Compound; Symmetry; System; Theory; Remark; Result
TaNb₃Pt₁₂; Fmm2; -; HSE06; -; density of states within about 0.4 eV of the Fermi energy 0.413 states/eV per atom
(110)-oriented NbVMo₂ surface; Fm-3m; 8.8 Å slab; r2SCAN+SOC; -; density of states within about 0.2 eV of the Fermi energy 0.918 states/eV per atom
MgHg₅SeTe₅; P1; -; r²SCAN; -; calculated E_LUMO − E_HOMO 0.000 eV
SnFBr; P2₁/m; 2D sheet, 3-layer; HSE06; -; EA 1.90 eV
HfZrTa₂Se₈; -; neutral Se vacancy defect (next to 1 Ta and 2 Zr) in a sheet, supercell of 36 atoms; r²SCAN; -; density of states within about 0.4 eV of the Fermi energy 0.292 states/eV per atom
KSnH; Ama2; -; r²SCAN; -; atomic volume 27.7 Å3/atom
Mn5Si3-type Zr₅Si₃; P6₃/mcm; Cr substitutional on Zr (8-fold site), 1 out of 20; r²SCAN; -; substitution energy 1.65 eV
CaAu₂GaGe; P4/nmm; -; r²SCAN; -; density of states within about 0.4 eV of the Fermi energy 0.391 states/eV per atom
HfCrRuAl; F-43m; neutral antisite Hf on the Ru sublattice, 32-atom host supercell, chemical potentials taken from the elemental phases; HSE06; doubtful: it includes the strain energy of another functional's geometry; E_f 3.95 eV
BaCdOPo; P6₃mc; -; HSE06; -; calculated band-gap energy 1.46 eV
MgCd₃SeTe₃; Amm2; neutral Te vacancy defect (next to 3 Cd and 1 Mg), supercell of 32 atoms; BEEF-vdW; -; "calculated largest gap near E_F 1.043 eV; calculated E_LUMO − E_HOMO 1.043 eV"
LiBa2Sr2Bi3O12; Fmmm; -; PBEsol; -; direction-averaged hole mass m_h (harmonic mean) 1.125 m_0